{"compound": "intermetallic Cu3Sn", "space_group": "Pmmn", "system": "D0a, b < c < a, (001)[010] shear, other stress components relaxed", "method": "r2SCAN", "true stress in shear at 1.4% strain [GPa]": 0.80, "true stress in shear at 3.5% strain [GPa]": 1.94, "true stress in shear at 7% strain [GPa]": 3.68, "true stress in shear at 10.5% strain [GPa]": 5.08, "true stress in shear at 12.2% strain [GPa]": 5.51, "true stress in shear at 12.8% strain [GPa]": 5.54}
{"compound": "Ni3Si", "space_group": "Pm-3m", "system": "L12 structure, in shear on (111) along [11-2], other stresses relaxed", "method": "RPBE", "true stress in shear at 1.4% strain [GPa]": 1.17, "true stress in shear at 3.5% strain [GPa]": 2.77}
{"compound": "cobalt", "space_group": "P63/mmc", "system": "(0001)[1-100] shear loading, all other σij = 0", "method": "r2SCAN", "true stress in shear at 1.4% strain [GPa]": 1.29, "true stress in shear at 2.4% strain [GPa]": 1.55, "true stress in shear at 3.5% strain [GPa]": 2.12, "true stress in shear at 5.2% strain [GPa]": 2.93, "true stress in shear at 6.1% strain [GPa]": 3.27, "true stress in shear at 7% strain [GPa]": 3.54}
{"compound": "indium arsenide", "space_group": "F-43m", "system": "(111)[-1-12] shear loading, all other σij = 0", "method": "PBEsol", "true stress in shear at 35% strain [GPa]": 5.31}